DFT results

formula, space group, system, theory, mean outward shift of the defect site's first shell of neighbours [Å], largest shift of a host atom [Å]
intermetallic Ba8Mg, I4/mmm, "neutral missing barium atom (next to 12 Ba and 2 Mg), cell size N_atoms = 27", r2SCAN, -0.010, 0.305
Rb3OI, P63/mmc, "neutral missing oxygen atom, cell size N_atoms = 30", r2SCAN, 0.307, 0.322
Sr2Ag4ZnSn3, P-4m2, "neutral Ag vacancy (site 2 of 3), 30-atom cell", r2SCAN, -0.226, 0.244
In2GeSiO7, Cm, "neutral silicon-on-germanium antisite, cell size N_atoms = 44", HSE06, -0.103, 0.151
intermetallic TiNi7, P-6m2, "neutral titanium-on-nickel antisite (site 1 of 3), cell size N_atoms = 24", r2SCAN, 0.026, 0.033
indium aluminum nitride (In3AlN4), Amm2, "neutral missing indium atom (site 2 of 2), cell size N_atoms = 32", r2SCAN, 0.155, 0.310
calcium lanthanum titanium oxide (CaLaTi2O6), R32, "neutral missing titanium atom, cell size N_atoms = 40", PBEsol, 0.160, 0.671
lanthanum niobium oxide (La2NbO5), I4/m, "neutral lanthanum-on-niobium antisite, cell size N_atoms = 32", r2SCAN, 0.096, 0.925